## triclinic Zn4NiSe5 (P1)
r2SCAN results
mean Zn Bader volume: 14.6 Å^3
mean Ni Bader volume: 14.5 Å^3
mean Se Bader volume: 30.0 Å^3

## monoclinic Ta2PtTe6 (C2/m)
r2SCAN+rVV10 results
mean Pt Bader volume: 23.3 Å^3
mean Ta Bader volume: 15.3 Å^3
mean Te Bader volume: 32.2 Å^3

## monoclinic Ba2Pt2Ga (C2/c)
r2SCAN results
mean Ba Bader volume: 26.1 Å^3
mean Pt Bader volume: 27.6 Å^3
mean Ga Bader volume: 21.5 Å^3

## orthorhombic Hf2TiIrAu2Al3 (Amm2)
r2SCAN results
mean Hf Bader volume: 14.1 Å^3
mean Ti Bader volume: 11.0 Å^3
mean Ir Bader volume: 34.3 Å^3
mean Au Bader volume: 30.3 Å^3
mean Al Bader volume: 7.3 Å^3

## orthorhombic Co2Pt (Pnma)
r2SCAN results
mean Co Bader volume: 10.3 Å^3
mean Pt Bader volume: 17.0 Å^3

## tetragonal CuMnFeS4 (P4122)
r2SCAN results
mean Cu Bader volume: 13.3 Å^3
mean Mn Bader volume: 9.2 Å^3
mean Fe Bader volume: 9.8 Å^3
mean S Bader volume: 21.8 Å^3

## rhombohedral BaPdGaSn (R3m)
r2SCAN results
mean Ba Bader volume: 30.3 Å^3
mean Pd Bader volume: 24.4 Å^3
mean Ga Bader volume: 21.5 Å^3
mean Sn Bader volume: 31.5 Å^3

## orthorhombic La2Ni4In5 (Fmmm)
r2SCAN results
mean La Bader volume: 24.1 Å^3
mean Ni Bader volume: 17.2 Å^3
mean In Bader volume: 23.2 Å^3

## triclinic Fe2Ti3Nb(PO4)6 (P1)
r2SCAN+U results
mean Fe Bader volume: 11.6 Å^3
mean Ti Bader volume: 7.6 Å^3
mean Nb Bader volume: 10.0 Å^3
mean P Bader volume: 2.8 Å^3
mean O Bader volume: 15.5 Å^3

## tetragonal La2Pd3AuSn4 (P-4m2)
r2SCAN results
mean La Bader volume: 23.7 Å^3
mean Pd Bader volume: 22.7 Å^3
mean Au Bader volume: 24.8 Å^3
mean Sn Bader volume: 22.5 Å^3

## monoclinic Ca2MnN2 (C2/m)
r2SCAN results
mean Ca Bader volume: 13.3 Å^3
mean Mn Bader volume: 17.8 Å^3
mean N Bader volume: 16.8 Å^3

## hexagonal Ba3Sr3Sb4As2 (P-62m)
r2SCAN+rVV10 results
mean Ba Bader volume: 30.5 Å^3
mean Sr Bader volume: 22.7 Å^3
mean Sb Bader volume: 51.5 Å^3
mean As Bader volume: 41.8 Å^3

## monoclinic LaPd2Sn2 (C2/m)
r2SCAN results
mean La Bader volume: 23.9 Å^3
mean Pd Bader volume: 21.9 Å^3
mean Sn Bader volume: 23.9 Å^3

## triclinic MgNi2Fe3Sb(PO4)6 (P1)
r2SCAN+U results
mean Mg Bader volume: 5.0 Å^3
mean Ni Bader volume: 10.5 Å^3
mean Fe Bader volume: 9.1 Å^3
mean Sb Bader volume: 8.6 Å^3
mean P Bader volume: 2.8 Å^3
mean O Bader volume: 15.1 Å^3

## rhombohedral Sn5Te6 (R-3m)
r2SCAN+rVV10 results
mean Sn Bader volume: 24.9 Å^3
mean Te Bader volume: 37.6 Å^3

## trigonal cesium hexafluorozirconate (P-3m1)
r2SCAN results
mean Cs Bader volume: 33.9 Å^3
mean Zr Bader volume: 9.8 Å^3
mean F Bader volume: 16.5 Å^3

## Ba2Sr3Al9 (R-3m)
r2SCAN results
mean Ba Bader volume: 28.8 Å^3
mean Sr Bader volume: 21.2 Å^3
mean Al Bader volume: 27.6 Å^3

## orthorhombic Y2Rh3Ge5 (Ibam)
r2SCAN results
mean Y Bader volume: 15.5 Å^3
mean Rh Bader volume: 19.7 Å^3
mean Ge Bader volume: 17.4 Å^3

## orthorhombic CaNi6Ga6 (Immm)
r2SCAN results
mean Ca Bader volume: 11.8 Å^3
mean Ni Bader volume: 12.8 Å^3
mean Ga Bader volume: 14.3 Å^3

## hexagonal MgAg3Al2 (P63/mmc)
r2SCAN results
mean Mg Bader volume: 6.0 Å^3
mean Ag Bader volume: 23.1 Å^3
mean Al Bader volume: 13.9 Å^3

## tetragonal Hf2VRu5B2 (P4/mbm)
r2SCAN results
mean Hf Bader volume: 12.1 Å^3
mean V Bader volume: 9.5 Å^3
mean Ru Bader volume: 16.5 Å^3
mean B Bader volume: 7.7 Å^3

## tetragonal Hf4RuZn3 (P4/mmm)
r2SCAN results
mean Hf Bader volume: 15.5 Å^3
mean Ru Bader volume: 22.1 Å^3
mean Zn Bader volume: 18.5 Å^3

## triclinic CsVS3 (P-1)
r2SCAN+rVV10 results
mean Cs Bader volume: 36.8 Å^3
mean V Bader volume: 9.6 Å^3
mean S Bader volume: 29.3 Å^3

## cubic LaAg4Ga (F-43m)
r2SCAN results
mean La Bader volume: 21.9 Å^3
mean Ag Bader volume: 19.5 Å^3
mean Ga Bader volume: 23.3 Å^3

## monoclinic Sc2Br2Cl (C2/m)
r2SCAN+rVV10 results
mean Sc Bader volume: 15.8 Å^3
mean Br Bader volume: 36.0 Å^3
mean Cl Bader volume: 28.7 Å^3

## monoclinic PbGeS3 (P21/c)
r2SCAN+rVV10 results
mean Pb Bader volume: 26.4 Å^3
mean Ge Bader volume: 12.6 Å^3
mean S Bader volume: 28.4 Å^3

## hexagonal Ba3Ti3O6(BO3)2 (P-62m)
r2SCAN results
mean Ba Bader volume: 22.4 Å^3
mean Ti Bader volume: 6.9 Å^3
mean B Bader volume: 1.7 Å^3
mean O Bader volume: 13.7 Å^3

## triclinic Pd2PtZn9 (P-1)
r2SCAN results
mean Pd Bader volume: 17.4 Å^3
mean Pt Bader volume: 20.2 Å^3
mean Zn Bader volume: 12.8 Å^3

## triclinic Li2Mg[B6O7(OH)6]2·2H2O (P-1)
r2SCAN+rVV10 results
mean Li Bader volume: 3.3 Å^3
mean Mg Bader volume: 4.7 Å^3
mean H Bader volume: 1.8 Å^3
mean B Bader volume: 1.4 Å^3
mean O Bader volume: 15.7 Å^3

## hexagonal YInSeS (P-6m2)
r2SCAN+rVV10 results
mean Y Bader volume: 14.8 Å^3
mean In Bader volume: 28.3 Å^3
mean Se Bader volume: 33.0 Å^3
mean S Bader volume: 30.2 Å^3

## LiNbO3-type zinc metagermanate (R3c)
r2SCAN results
mean Zn Bader volume: 8.8 Å^3
mean Ge Bader volume: 6.1 Å^3
mean O Bader volume: 10.8 Å^3

## NaCl-type zirconium monoarsenide
r2SCAN results
mean Zr Bader volume: 14.5 Å^3
mean As Bader volume: 26.2 Å^3